{"formula": "tetragonal ScTiPt2", "sg": "P4/mmm, tetragonal", "xc": "rev-vdW-DF2+SOC", "DOS within ~0.2 eV of EF [states/eV per atom]": 0.944}